Simulation summary

Within r2SCAN+rVV10, Fm-3m Ag(111) on C2/m Ca3V2O8(11-2) (remark: this method failed a lab check: work of separation) is found to have a work of separation per unit area of 0.674 J/m².

HfRu(110) deposited on Pm(0001) was studied in r2SCAN+rVV10, where its work of separation per unit area equals 3.09 J/m², its shortest distance across the interface equals 2.73 Å and its work function of the film minus that of the substrate equals 1.15 eV.

LuNbO₄(010) deposited on hexagonal CdSe(112̄0) was studied in r2SCAN+rVV10, where its work of separation per unit area equals 0.523 J/m², its shortest distance across the interface equals 2.38 Å and its interface dipole barrier equals -0.0246 eV.

Within r2SCAN+rVV10, Pm-3m ScAl3(111) on P63/mmc Cr2AlC(0001) is found to have a work of separation per unit area of 4.83 J/m², a shortest distance across the interface of 2.62 Å and a work function of the film minus that of the substrate of -0.315 eV.

fluorite-type BaF₂(110) covered by Ti(0001) was studied in r2SCAN+rVV10 (remark: this method failed a lab check: a work of adhesion's change between two substrates), where its interface separation energy equals 0.880 J/m², its W_ad (capped at 2γ_metal) equals 0.885 J/m² and its equilibrium wetting angle θ_eq equals 129 deg.

Within r2SCAN+rVV10, BaSrTi₂O₆(100) [perovskite (110)] deposited on BAs(110) is found to have a work of separation per unit area of 1.64 J/m², a shortest distance across the interface of 1.43 Å and an interface dipole barrier of -1.87 eV.

Within r2SCAN+rVV10, InBi(001) deposited on CoSi₂(110) is found to have a work of separation per unit area of 1.26 J/m², a shortest distance across the interface of 2.46 Å and a work function of the film minus that of the substrate of -0.521 eV.

Within r2SCAN+rVV10, Pb(100) deposited on TeO₃(112̄0), fit 2 (remark: this method failed a lab check: work of separation) is found to have a work of separation per unit area of 2.51 J/m².

Within r2SCAN+rVV10, P-3m1 SnS2(0001) on P63/m Si3N4(0001) is found to have a work of separation per unit area of 0.555 J/m², a shortest distance across the interface of 2.34 Å and an interface dipole barrier of -0.693 eV.

Within r2SCAN+rVV10, SrZn₂As₂(101̄1) deposited on SrN₆(011) is found to have a work of separation per unit area of 0.352 J/m², a shortest distance across the interface of 2.22 Å and an interface dipole barrier of 0.309 eV.

Be(0001) deposited on Sb₂Te₂Se(0001) was studied in r2SCAN+rVV10 (remark: this method failed a lab check: work of separation), where its work of separation per unit area equals 0.343 J/m².

ZrSe₃(001) deposited on monoclinic Al₂O₃(100) was studied in r2SCAN+rVV10, where its work of separation per unit area equals 0.329 J/m², its shortest distance across the interface equals 3.25 Å and its interface dipole barrier equals -0.193 eV.

Within r2SCAN+rVV10, Au(111) deposited on Ta₃N₅(001) (remark: this method failed a lab check: work of separation) is found to have a work of separation per unit area of 1.37 J/m².

ZrTe₂(0001) deposited on bcc W(110) was studied in r2SCAN+rVV10, where its work of separation per unit area equals 1.48 J/m², its shortest distance across the interface equals 2.72 Å and its work function of the film minus that of the substrate equals 0.0485 eV.

CaIn₂P₂(0001) deposited on UO₂F₂(0001) was studied in r2SCAN+rVV10, where its work of separation per unit area equals 0.956 J/m², its shortest distance across the interface equals 2.06 Å and its interface dipole barrier equals -3.08 eV.

Sb₂Se₃(100) deposited on Ge(100), fit 2 was studied in r2SCAN+rVV10, where its work of separation per unit area equals 0.771 J/m², its shortest distance across the interface equals 2.50 Å and its interface dipole barrier equals -0.339 eV.